Computed values

At the r2SCANh level, rutile titanium dioxide (uniaxial strain ∥ [001]: -2.4%) shows a theoretical band gap of 3.08 eV. As measured, unstrained TiO2 (rutile, P42/mnm) has a band gap of 3.05 eV (approximate).
According to PET-OMAD-S+D3(BJ) (machine-learned potential), ordered WS1.5Se0.5 in P3m1 (-0.5% (0001) biaxial strain) has a volume per atom of 16.9 Å³/atom.